Q: What does r2SCAN meta-GGA give for Sr4InGa2 (R-3m)?
A: The wavelength of the dip in R(λ) is 650 nm and the reflectivity at the bottom of the spectral dip is 57 %.

Q: What does r2SCAN meta-GGA give for V6CrFe2 (P-3m1)?
A: The wavelength of the dip in R(λ) is 440 nm and the reflectivity at the bottom of the spectral dip is 57 %.

Task: estimate the r2SCAN meta-GGA result for Sr2Ir2In (Immm).
Answer: wavelength of the dip in R(λ) 430 nm and reflectivity at the bottom of the spectral dip 39 %

Task: estimate the r2SCAN meta-GGA result for YZr5Ru6 (Cmmm).
Answer: wavelength of the dip in R(λ) 480 nm and reflectivity at the bottom of the spectral dip 46 %

Task: estimate the r2SCAN meta-GGA result for ScZr4Ru (C2/m).
Answer: wavelength of the dip in R(λ) 540 nm and reflectivity at the bottom of the spectral dip 53 %

Q: What does r2SCAN meta-GGA give for TiTaMoRu (F-43m)?
A: The wavelength of the dip in R(λ) is 470 nm and the reflectivity at the bottom of the spectral dip is 55 %.

Q: What does r2SCAN meta-GGA give for Sr2RuRh3Si4 (P-4m2)?
A: The wavelength of the dip in R(λ) is 490 nm and the reflectivity at the bottom of the spectral dip is 39 %.

Q: What does r2SCAN meta-GGA give for CaPd4Al8 (I4/mmm)?
A: The wavelength of the dip in R(λ) is 580 nm and the reflectivity at the bottom of the spectral dip is 49 %.

Task: estimate the r²SCAN+rVV10 result for Mg2GeBi (R3m).
Answer: wavelength of the dip in R(λ) 710 nm and reflectivity at the bottom of the spectral dip 33 %

Task: estimate the r2SCAN meta-GGA result for MnCo2 (Cmmm).
Answer: wavelength of the dip in R(λ) 510 nm and reflectivity at the bottom of the spectral dip 49 %

Task: estimate the r2SCAN meta-GGA result for Nb2RhPd (P4/mmm).
Answer: wavelength of the dip in R(λ) 460 nm and reflectivity at the bottom of the spectral dip 53 %

Task: estimate the r2SCAN meta-GGA result for SrIn3Ga2 (Immm).
Answer: wavelength of the dip in R(λ) 710 nm and reflectivity at the bottom of the spectral dip 63 %